1. (010)-oriented SnGe₅ surface in P2₁/m, 4.1 Å film, hydrogen-capped: PBEsol CBM depth below vacuum 3.2 eV
2. ordered ZrS₁.₅Se₀.₅ in C2/m, nanosheet, 1 layer: HSE03 calculated E_gap 1.5 eV
3. In₂GaAl₂P₃Sb₂ in C2: r2SCAN formation enthalpy -0.4 eV/atom
4. (100)-oriented SrAuIn surface in Pnma, 15.3 Å film: HSE06 (remark: doubtful: it includes the strain energy of another functional's geometry) E_surf 0.8 J m-2
5. (010)-oriented Pb₃S₂Se surface in C2/c, 6.3 Å film: PBEsol WF 4.3 eV
6. YSc₄Pd₅ in P4/mmm: r2SCAN+SOC electronic DOS in a window of about ±0.2 eV centered on the Fermi energy 0.538 states/eV per atom
7. Ba3RuCu2O9 in P-3m1, neutral Cu vacancy, 30-atom cell, from the pure elements: MACE-MPA-0 (machine-learned potential) ΔE_f 2.4 eV
8. Cu₂ZrTe₃ in C2/m: HSE06 calculated E_gap 0.4 eV
9. LaPt3B in P4mm, Au substituting for Pt (9-fold site), 8.33% Au: HSE06 electronic DOS in a window of about ±0.4 eV centered on the Fermi energy 0.258 states/eV per atom
10. (0001)-oriented NiAu₄Sn₁₀ surface in R3̄m, 19.9 Å film: PBEsol WF 4.1 eV
11. ZrCuGe in I4/mmm: HSE06 formation enthalpy -0.7 eV/atom
12. CaNiIn2 in Cmcm, (001) surface, 3.8 Å film: PBEsol E_surf 1.2 J m-2
13. HfZrSn in Pnma, neutral Hf antisite on the Sn site, 24-atom cell, from the pure elements: MACE-MPA-0 (machine-learned potential) ΔE_f 1.4 eV
14. Pd4Ni2Ge2Si in Amm2, (010) surface, 16.3 Å film: HSE06 WF 4.6 eV
15. vacancy-ordered double perovskite Cs2TeBr6 in Fm-3m, neutral Br vacancy, 36-atom cell: r2SCAN+D4 total magnetization of the cell 1 μ_B, largest single-site spin moment (m_max) 0.374 μ_B
16. W₂V₂S₅Te₃ in P3m1, Sb on the W site (next to 6 Te), 1 in 6: rev-vdW-DF2 electronic DOS in a window of about ±0.4 eV centered on the Fermi energy 0.513 states/eV per atom, spin polarisation near the Fermi level -15.09 %, total magnetization of the cell 4.327 μ_B, largest single-site spin moment (m_max) 0.745 μ_B
17. TiMoB₄ in P6/mmm, neutral Mo vacancy, 24-atom cell: HSE06 electronic DOS in a window of about ±0.4 eV centered on the Fermi energy 0.242 states/eV per atom
18. ordered CdS₀.₆Se₀.₄ in Immm, neutral S vacancy (site 1 of 2), 30-atom cell, from the pure elements: r2SCAN+D4+SOC (remark: doubtful: it includes the strain energy of another functional's geometry) ΔE_f 3.1 eV
19. ordered SnS₁.₅Se₀.₅ in P3m1, Al on the Sn site (next to 6 S), 1 in 8: r2SCAN+D3(BJ) substitution energy -0.4 eV
20. Pt₄SSe₄Te₃ in Pm, nanosheet, 1 layer: rVV10 formation enthalpy -0.3 eV/atom
21. Zn2SnSiAs4 in I-42m, (100) surface, 5.7 Å film: HISS VBM depth below vacuum 5.9 eV
22. Ti5Ga3 in I4/mcm, (101) surface, 6.6 Å film: r2SCAN WF 3.9 eV
23. hexagonal WC in P-6m2, Au substituting for W, 1 in 18: vdW-DF-cx (remark: doubtful: it includes the strain energy of another functional's geometry) substitution energy 5.8 eV
24. K₂Y₂Si₂SeS₇ in P1: GW (G₀W₀@r2SCAN) calculated E_gap 4.4 eV